monoclinic CaIrO₄ (space group P2₁) was studied in r2SCAN, where its shear modulus equals 59.3 GPa, its elastic modulus equals 152 GPa, its Poisson's coefficient ν equals 0.28, its crystal density equals 6.71 g cm⁻³, its bulk modulus equals 114 GPa and its universal anisotropic index equals 2.0.